Computed values

[r²SCAN+SOC] Nb2Rh (I4/mcm), (101) surface, 10.0 Å film: work function = 4.26 eV
[LDA] Cu7Ga2Zn2(010) slab (Imm2), 16.2 Å thick layer: work function = 4.55 eV
[LDA] Ca3PtAl3Sn2 (P-62m), (10-10) surface, 6.3 Å film (remark: doubtful: it includes the strain energy of another functional's geometry): E_surf = 1.09 J/m^2
[r²SCAN+D3(BJ)-ATM] Rb2ZnAsH (P21/m), Ga substituting for Zn, 1 in 6: substitutional energy = 0.57 eV
[HSE] Al2BaSi2(101) slab (I4/mmm), 12.0 Å thick layer: work function = 4.19 eV
[HSE] AlIrMgRh(110) slab (F-43m), 6.4 Å thick layer (remark: doubtful): DOS within ~0.2 eV of E_F = 0.465 states/eV per atom
[GGA-PBEsol] Cs2O7U2 (C2/m), neutral vacancy on the O sublattice (3-fold site), 33-atom host supercell: mean outward NN displacement Δr around the defect = 0.080 Å, displacement d_max of the most displaced host atom = 0.225 Å
[GGA-PBEsol] NiO4Ta(100) slab (I41md), 9.8 Å thick layer (remark: doubtful: two programs disagree under PBEsol): largest single-site spin moment (m_max) = 1.279 Bohr magnetons
[GGA-PBEsol] Cu5Sc6Zn (Cmmm): DOS within ~0.4 eV of E_F = 0.848 states/eV per atom
[HSE06+D3] Hf3S2Se2Te2 (C2), isolated sheet, 2-layer-thick film: mean nearest-neighbor separation = 2.630 Å, height difference Δz between the highest and lowest atoms = 10.31 Å, average spacing between adjacent layers = 6.628 Å
[TASK] Au2Mg4Ni (R-3m), neutral Au-on-Mg antisite (7-fold site), 28-atom host supercell: DOS within ~0.4 eV of E_F = 0.319 states/eV per atom
[r²SCAN] Bi2Cs3K2Li (R-3m): enthalpy of formation = -0.55 eV atom⁻¹